According to r2SCAN+rVV10, the reaction H2O(g) → OH* + H* (dissociative adsorption; OH goes to the Si atom and H to the C atom) at an atom of a step's edge and a top atom bonded to it (bare C and bare Si) on stepped 4H-SiC(0001) surface with bilayer steps, H-terminated except at the reaction site (2.62 nm² supercell) has a r(O-Si), bond formed, in the product geometry of 1.65 Å and a r(H-C), bond formed, in the product geometry of 1.10 Å.
At the r2SCAN+rVV10 level, the reaction HCOOH → CH2O2(CH3)* (in which the surface's Si-C bond parts, with what it took from the surface in brackets) on amorphous SiO2 with a methylated surface, used as a model of SiOCH, having 2.8 Si-CH3 and 1.4 OH per square nanometer (surface cell area 1.45 nm²) (remark: one patch of a glass that a learned potential made; the slab may have a lower form) shows a d_O-Si (new bond, product state) of 1.62 Å and a length of the new C-C bond in the product of 1.50 Å.